Calculated properties

Crystal; Space group; System; Method; Remark; Result
orthorhombic niobium(IV) iodide (NbI₄); Cmc2₁; I monovacancy, 8b site (0.24, 0.24, 0.84), in equilibrium with the compound's decomposition products; r²SCAN+rVV10 with HSE06 band edges; -; "formation energy with Fermi level at valence band top (charge +1) 0.23 eV; formation energy with Fermi level at valence band top (charge 0) 0.86 eV"
Y0.967Ru0.033N; Fm-3m; random alloy; DFT-r2SCAN; -; "mean nearest neighbour distances (Y–N) 2.44 Å; mean nearest neighbour distances (Ru–N) 2.38 Å"
orthorhombic ScAgBaS₃; Pnma; Sc-site Zr, in the growth environment that most promotes this defect; r²SCAN with HSE06 band edges; further charges may be stable; formation energy with Fermi level in mid gap 0.41 eV
monoclinic GeBr₂F₁₀; P2₁/c; (011) face, F (out of 3 F) termination above F, Br, F, F, 2 F (out of 3 F) and BrF; r²SCAN+rVV10; -; tensile surface stress averaged over directions 0.1 N/m